BEEF-vdW run on CuC₄N₂H₄Cl₂ (space group C2/m, #12), 2D form, layer count 1 finished: maximum atom-resolved spin moment = 0.524 Bohr magnetons